Calculated properties

Crystal  Space group  System  Method  Remark  Result
thortveitite (scandium disilicate)  C2/m, No. 12  -  DD-RSH-CAM  -  calculated width of the largest electronic gap close to EF 8.659 eV; calculated gap between the highest occupied and lowest unoccupied levels 8.659 eV
Cd7STe6  R3m, No. 160  Ga_Cd defect (site 5 of 7), 1-in-21 replacement  DFT-r2SCAN  -  calculated width of the largest electronic gap close to EF 0.737 eV; calculated gap between the highest occupied and lowest unoccupied levels 0.000 eV
Co5Pt4  I4/mmm, No. 139  -  MACE-MPA-0 (machine-learned potential)  -  elastic tensor component C44 144.2 GPa; νH 0.299; isotropic aggregate VP 5.028 km s⁻¹; polycrystalline transverse sound velocity 2.693 km s⁻¹; θD from elastic constants 378.1 K
CrAu8Ag2  P-1  (100) surface, 9.8 Å film  DFT-PBEsol  not the ground state  vacuum work function 5.0 eV
Cu2ZnGeTe4  I-42m, No. 121  Sn_Zn defect, 1-in-4 replacement  DFT-HSE06  doubtful: it includes the strain energy of another functional's geometry  energy of substitution 1.8 eV
BaMgAu2Zn2 (10-10) surface  P-3m1, No. 164  film thickness 15.6 Å  DFT-PBEsol  -  electronic DOS in a window of about ±0.2 eV centered on the Fermi energy 0.463 states/eV per atom
Hf2RuRh  Fm-3m, No. 225  V_Ru^0 defect, supercell of 32 atoms  DFT-PBEsol  -  electronic DOS in a window of about ±0.4 eV centered on the Fermi energy 0.717 states/eV per atom
NiCu2Zn3  P4/mmm, No. 123  -  OFR2  -  calculated bandgap 0.0 eV
Ta2W3  R-3m  -  SG4  doubtful: it includes the strain energy of another functional's geometry  heat of formation -0.1 eV atom⁻¹
LaRhAl11  P-1, No. 2  -  DFT-r2SCAN  -  electronic DOS in a window of about ±0.4 eV centered on the Fermi energy 0.381 states/eV per atom
A15 Nb3Si  -  Li_Nb defect, 1-in-24 replacement  DFT-r2SCAN  -  energy of substitution 0.9 eV
Nb3WV2C6  Pm, No. 6  Va_V^0 defect (site 1 of 2), supercell of 24 atoms  DFT-HSE06  -  electronic DOS in a window of about ±0.4 eV centered on the Fermi energy 0.289 states/eV per atom
InB3N4 (11-20) surface  P3m1, No. 156  film thickness 5.5 Å  DFT-PBEsol  doubtful: the cells may differ in a second way, such as a distortion that only some of them made, so their differences needn't come from the stated change  electron affinity (EA) 4.2 eV
Ni2AuSn2Sb2  R-3m  (10-11) surface, 3.7 Å film  SG4  doubtful  vacuum work function 4.3 eV
Mg9InGa2  P4/mmm, No. 123  Ge_Ga defect, 1-in-8 replacement  DFT (LDA)  -  electronic DOS in a window of about ±0.4 eV centered on the Fermi energy 0.366 states/eV per atom
Fe4Pt3Ni2  C2/m, No. 12  -  DFT-r2SCAN  doubtful: it includes the strain energy of another functional's geometry  heat of formation -0.2 eV atom⁻¹